Simulation summary

| Crystal | Symmetry | Functional | Remark | Near-Fermi-level density of states (DOS, window half-width ≈ 0.2 eV) [states/eV per atom] |
|---|---|---|---|---|
| HfTaAlC | P-3m1, No. 164 | GGA-PBEsol | - | 0.307 |
| CaMnBi2 | I-4m2, No. 119 | GGA-PBEsol | doubtful | 0.271 |